First-principles data

r2SCAN meta-GGA run on CoPtRh (C2/m) finished: Co magnetic moment = 2.29 μ_B, Rh magnetic moment = 0.90 μ_B, Pt magnetic moment = 0.38 μ_B
r2SCAN meta-GGA run on IrNiP2Sr (I-4m2) finished: imaginary part of the interband dielectric function at 0.5 eV = 50, imaginary part of the interband dielectric function at 0.75 eV = 31, imaginary part of the interband dielectric function at 1 eV = 24, imaginary part of the interband dielectric function at 1.25 eV = 16, imaginary part of the interband dielectric function at 1.5 eV = 11, imaginary part of the interband dielectric function at 2 eV = 6.5